Simulation summary

Compound	System	Method	Remark	Result
H interstitial near the amorphous Al₂O₃/monolayer MoS₂ interface	within amorphous Al₂O₃, 2.4 Å off interface 1, attached to 1 O in charge state q = +1, to 1 H in charge state q = -1	HSE06+D3(BJ)	one site in one model; one charge is only metastable; its depth differs with its charge; this method missed its lab check	ε(+1/0) − E_VBM (monolayer MoS₂) 4.45 eV; (+1/0) transition level below the conduction band minimum of monolayer MoS₂ -2.33 eV; E_t − E_v (+1/0), a-Al₂O₃ 5.10 eV; CTL (+1/0) depth below the a-Al₂O₃ CBM 0.34 eV
sulfur vacancy with an added hydrogen atom near the interface of amorphous SiO₂ deposited on monolayer MoS₂	within 1L MoS₂, 1.5 Å away from interface no. 1	HSE06+D3(BJ)	one site in one model; this method missed its lab check	ε(+1/0) − E_VBM (monolayer MoS₂) 0.61 eV; ε(0/-1) − E_VBM (monolayer MoS₂) 1.39 eV